Task: estimate the r2SCAN ΔSCF on r2SCAN+rVV10 geometries result for a Mo atom (in Cl3Mo; bonded to 3 Cl, and to 3 Si of the surface) of reacted MoCl5 (split into Cl3Mo (on Si) and 2 × Cl (on Si)) on bare Si(100) slab with p(2×2) dimer buckling (coverage 0.85 per nm²) (remark: not checked against measurements; other products may be lower; about the mean of a spin-split line; less sure for a transition metal in a compound).
Answer: Mo 3d5/2 binding energy shift referenced to Mo bonded to 6 C in gaseous molybdenum hexacarbonyl -1.53 eV, initial-state part of the Mo 3d5/2 shift (relative to Mo bonded to 6 C in gaseous hexacarbonylmolybdenum) 0.97 eV and final-state (screening) part of the Mo 3d5/2 shift (relative to Mo bonded to 6 C in gaseous hexacarbonylmolybdenum) -2.50 eV

Q: What does RPBE//rev-vdW-DF2 give for Cp on Cu(111) (remark: the same calculation in rev-vdW-DF2 missed its lab check)?
A: The formation energy with CH4(g) and H2(g) as reference states is 6.96 eV.

Task: estimate the rev-vdW-DF2 result for Al(N(CH3)3) adsorbed on Rh(111) precovered with 9.9 AlCl per nm² (1.01 nm² cell) (remark: this method missed its lab check on clean surfaces; the surface itself rearranges; the layer rearranges into a higher form than its reference, and a lower one may exist; an adsorbed state may be short-lived).
Answer: formation energy (reference phases: Al(s), CH4(g), NH3(g), H2(g)) 2.09 eV and ΔΔE_ads vs. clean surface (positive = weaker binding) 2.20 eV

Q: What does r2SCAN give for an O atom (bonded to 3 In and 1 Zn; 2.93 Å from the defect) at an O vacancy (charge 0; the missing O was bonded to 4 In; nearest metals In at 1.4 Å, In at 2.1 Å, In at 2.2 Å, In at 2.5 Å and In at 3.8 Å) in amorphous In-Ga-Zn oxide (In:Ga:Zn = 10:1:1) (remark: such values missed their lab check; a learned potential made the glass; it may ionize in a larger cell)?
A: The C_Q(¹⁷O) is 2.28 MHz and the electric-field-gradient (EFG) asymmetry η is 0.40.

Q: What does optB88-vdW//rev-vdW-DF2 give for the bond-breaking step SiBr3N(CH3)2* → N(CH3)2* + SiBr3* on the Mo/Si-terminated (110) slab of tetragonal MoSi2 (remark: the same calculation in rev-vdW-DF2 missed its lab check; only an estimate, as no saddle converged)?
A: The transition-state energy referenced to the vapor-phase reactant is -1.32 eV.

Q: What does optB88-vdW//rev-vdW-DF2 give for SiHCl3 adsorbed on Si-terminated CoSi2(111) precovered with 3.4 (EtCp) per nm² (1.49 nm² cell) (remark: the same calculation in rev-vdW-DF2 missed its lab check on clean surfaces; the layer has a lower arrangement that the search missed)?
A: The Ead (negative = bound) is -0.58 eV.

Task: estimate the result of a mean-field microkinetic model on r2SCAN+rVV10//rev-vdW-DF2 (worse than guessing on published processes) for thermal ALD of NiSi on Ni/Si-terminated NiSi(010) (axis lengths b < a < c) by sequential exposure to Ni(Me-amd)2 and Si2H6 (doses: 10 Pa for 2 s then 100 Pa for 10 s, with 5 s purges, Me-amd: N,N'-dimethylacetamidinate) (remark: this model missed its lab check; growth from the precursor alone may be false; the precursor already loosens a ligand as it lands; the model has no sink for the precursor's carbon, so any that stays limits growth; saturation is unsure, as dense layers rebuild the surface; self-limited growth, with solid Si3N4 favoured; not yet steady).
Answer: net Ni gain per ALD cycle at a substrate temperature of 100 °C 0.37 atoms/nm² and net Si gain per ALD cycle at a substrate temperature of 100 °C 0.40 atoms/nm²

Task: estimate the rev-vdW-DF2 result for an ordered monolayer of C6H6O (R-OH → RO* + H*, R = phenyl, H* on a surface anion) on bare rutile SnO2(110) (4.66 molecules per nm², 2 per cell) (remark: this kind of calculation missed its lab check; sensitive to the slab's thickness; such tilts were far too large).
Answer: average cant angle of the tails, measured from the surface normal 19.5 deg

Task: estimate the r2SCAN ΔSCF on r2SCAN+rVV10 geometries result for a Si atom (in C3H9Si; bonded to 3 C, and to F of the surface) of reacted SiMe3Cl (split into C3H9Si (on F) and Cl (on Ga)) on fluorinated β-Ga2O3(010), with 2.9 terminal F and 8.7 bridging F per nm² (coverage 0.73 per nm²) (remark: not checked against measurements; the surface is metastable, as it has a lower form; other products may be lower).
Answer: Si 2p3/2 CLS (ref.: Si bonded to 3 C and 1 Cl in gas-phase TMSCl) 0.58 eV, initial state contribution to the Si 2p3/2 XPS shift relative to Si bonded to 3 C and Cl in SiMe3Cl vapour 1.13 eV and ΔEFS(Si 2p3/2) relative to Si bonded to 3 C and Cl in gaseous SiMe3Cl -0.55 eV

Q: What does HSE06 on r2SCAN geometries give for a Ga atom (neighbours O at 1.83, 1.83 and 1.91 Å; nearest metal In at 2.97 Å; 1.81 Å from the defect) with the most spin in its sphere at an O vacancy with one H 3.2 Å away (charge 0; as H on metal; the missing O was bonded to 2 Ga and 1 Zn; the metals nearest to the vacant site are Ga at 1.8 Å, In at 1.9 Å, Zn at 1.9 Å, Ga at 3.2 Å and Ga at 3.3 Å) in In-Ga-Zn oxide (amorphous, 2:1:1 metal atomic ratio) (remark: not checked against measurements; a learned potential made the glass; this method's Ga and In couplings were 30 to 70% too small in two measured radicals; the isotropic part lacks core polarization; this form is never the stable one in HSE06)?
A: The ⁶⁹Ga isotropic hyperfine coupling constant is 1656 MHz, the smallest-magnitude principal value of the ⁶⁹Ga hyperfine tensor is 1588 MHz, the intermediate-magnitude principal component of the gallium-69 hyperfine interaction is 1589 MHz and the ⁶⁹Ga hyperfine tensor eigenvalue of greatest magnitude is 1790 MHz.

Task: estimate the PBE0-D3(BJ)/SMD//B3LYP-D4 result for the cleavage of the Si–Si bond in the Si cluster model SiH(SiH3)2-SiH3 by HF in water (6 further explicit waters, etchant at 1 mol/L, direct path with no adduct) (remark: this method missed its lab check).
Answer: Gibbs free energy barrier at 25 °C (largest rise from the reactants or any preceding minimum) 128.0 kJ/mol and base-10 logarithm of the per-bond Eyring rate in s⁻¹ at 25 °C and an etchant concentration of 1 mol L⁻¹ -9.6

Q: What does r2SCAN+rVV10 give for the etch step (*Ge)2(*GeH)Si(OH) + HF(g) + H2O(g) → (*Ge)(*GeH)SiF(OH) + *GeH + H2O(g) (HF breaking the Si-Ge back bond, with H2O as the proton's relay) on Si0.5Ge0.5(100), with OH on each dimer's Si and H on its Ge, on alternate sides of the row (at the Si that starts bonded to O at 1.66, Ge at 2.39, Ge at 2.39 and Ge at 2.46 Å, whose 2.39 Å bond breaks, 1.22 nm² cell) (remark: this method missed its lab check on barriers; a lower path may exist; one random arrangement of the alloy)?
A: The barrier height ΔE‡ above the adsorbed pre-reaction complex is 1.58 eV, the energy of the transition state with respect to the infinitely separated reactants is 0.26 eV and the Ea,rev (from adsorbed products) is 1.60 eV.